{"formula": "cubic InP", "sg": "F4̄3m, no. 216", "case": "P-site Sb at the 90° In-core Shockley partial, Burgers vector 1/6⟨112⟩, line along ⟨110⟩, glide plane (111), core structure: glide set, with the double-period reconstruction, one defect per 16.7 Å of line", "xc": "r²SCAN", "remark": "this method missed its lab check in Si; the core shifts or is rebuilt, so it depends on the defects' spacing", "defect–dislocation interaction energy at defect charge q = 0, with attraction counted as positive [eV]": 0.55}
{"formula": "α-cristobalite SiO₂(101) with a single-silanol density of 4.9 nm⁻²", "case": "band of the bend of OH bonded to Si (mixed with the Si-O stretch of OH bonded to Si; motion of the slab's own bonds; 3 modes per cell) at the reacting site before the step O-H* + Si(nPr)(OMe)3 → O-Si(OMe)3* + C3H8, in-plane cell area of 1.6 nm²", "xc": "GGA-PBEsol", "remark": "not checked against measurements", "out-of-plane IR intensity per cell [km/mol]": 37}
{"formula": "beta-Ga₂O₃", "sg": "C2/m, no. 12", "case": "C–vacancy defect pair (C_O–V_O), charge -1, spin 1/2, on the O site with 3 Ga at a mean 1.91 Å and the O site with 4 Ga at a mean 2.01 Å, about Cs symmetry, nucleus: O with 3 Ga at 1.83 to 1.95 Å, 4.31 Å from the atom with the most spin", "xc": "DD-PBE0 on HSE06 geometries", "remark": "this charge is never the stable one", "isotropic hyperfine parameter a for ¹⁷O [MHz]": -6.30, "uniaxial hyperfine constant b of the oxygen-17 nucleus (A∥ = a + 2b) [MHz]": -0.72, "quadrupolar coupling constant χ of oxygen-17 [MHz]": 5.19, "atomic spin population (Voronoi partitioning) [electrons]": 0.004}
{"formula": "Si(OH)₃-Si(OH)₃ + F⁻ in water, Si-Si bond cleavage (cluster model of silicon)", "case": "3 additional explicit water molecules, 1 M etchant, associative mechanism", "xc": "ωB97M-V/C-PCM//B3LYP-D4", "remark": "this method missed its lab check", "Gibbs energy of activation at 25 °C taken as the largest increase from the reactants or any preceding minimum [kJ mol⁻¹]": 57.7, "log10 k (Eyring, per bond, k in s⁻¹, 25 °C, 1 M etchant)": 2.7}